Simulation summary

| Compound | Symmetry | Method | Transverse speed of sound in a polycrystal [km/s] | Elastic Debye temperature [K] |
|---|---|---|---|---|
| Sc2HfZr2Co2 | P1 | PET-OMat-S (machine-learned potential) | 2.116 | 262.9 |